DFT results

formula & space group & method & remark & formation energy [eV per atom] \\
\hline
Ba₃GeO₅ & P4̄3m & DFT-PBEsol & - & -2.52 \\
V₂MoSi₂ & P4/mbm & MACE-MPA-0 (machine-learned potential) & - & -0.49 \\
HfVAl & P4/nmm & PET-OMat-S (machine-learned potential) & - & -0.19 \\
Pb4SSe2Te & P-4m2 & hybrid DFT (HSE06) & - & -0.34 \\
ZrPtSe₃Te & P3m1 & r2SCAN+D3(BJ) & - & -0.99 \\
CuTl₃As₂Se₂ & P4̄m2 & mBEEF & doubtful: it includes the strain energy of another functional's geometry & -0.10 \\
NaIrS₂ & R3̄m & vdW-DF3-opt1 & - & -0.82 \\
Mg₃CuZn₂ & P4/mmm & DFT (LDA) & doubtful: it includes the strain energy of another functional's geometry & -0.07 \\